Within ωB97M-V/SMD//B3LYP-D4 with no outer waters, the aqueous [As(C$_2$O$_4$)(OH)$_4$]⁻/[As(C$_2$O$_4$)(OH)$_2$]⁻ redox couple (reduction consumes 2 H⁺ and 2 e⁻ and releases 2 H$_2$O) (ligand, in any protonation state: oxalate) (remark: this method missed its lab check; the method's mean absolute error on like measurements is 0.49 V) is found to have a standard redox potential (vs. SHE) of 0.54 V.

the aqueous half-reaction [Ce(C2O4)(H2O)6]²⁺ + H2O + e⁻ ⇌ [Ce(C2O4)(H2O)7]⁺ (ligand, in any protonation state: oxalate) was studied in PBE0-D3(BJ)/SMD//B3LYP-D4 with no outer waters and a literature proton hydration energy (remark: the same calculation in ωB97M-V/SMD missed its lab check; the method's mean absolute error on like measurements is 0.38 V), where its standard redox potential (vs. SHE) equals 1.90 V.

the aqueous [GeF$_2$(OH)$_3$]⁻/[GeF$_2$(OH)]⁻ redox couple (reduction consumes 2 H⁺ and 2 e⁻ and releases 2 H$_2$O) was studied in PBE0-D3(BJ)/SMD//B3LYP-D4 with 12 explicit outer waters (remark: the method's mean absolute error on like measurements is 0.19 V), where its standard redox potential (vs. SHE) equals -0.13 V.

the aqueous half-reaction [VOF$_3$(H$_2$O)]⁻ + H$_2$O + H⁺ + e⁻ → [VF$_3$(OH)(H$_2$O)$_2$]⁻ was studied in PBE0-D3(BJ)/SMD//B3LYP-D4 with no outer waters (remark: the same calculation in ωB97M-V/SMD missed its lab check; the method's mean absolute error on like measurements is 0.38 V), where its standard redox potential (vs. SHE) equals 0.05 V.

Within r²SCAN-D4/SMD//B3LYP-D4 with no outer waters and a literature proton hydration energy, the aqueous half-reaction [VOF(H2O)4]⁺ + e⁻ ⇌ [VF(OH)2(H2O)3] (remark: the same calculation in ωB97M-V/SMD missed its lab check; the method's mean absolute error on like measurements is 0.26 V) is found to have a standard redox potential (vs. SHE) of -0.23 V.

the aqueous [PtCl(OH)$_4$(H$_2$O)]⁻/[PtCl(OH)$_2$(H$_2$O)]⁻ redox couple (reduction consumes 2 H⁺ and 2 e⁻ and releases 2 H$_2$O) was studied in ωB97M-V/SMD//B3LYP-D4 with 12 explicit outer waters plus a DLPNO-CCSD(T) correction found without them (remark: the method's mean absolute error on like measurements is 0.08 V), where its standard redox potential (vs. SHE) equals 0.96 V.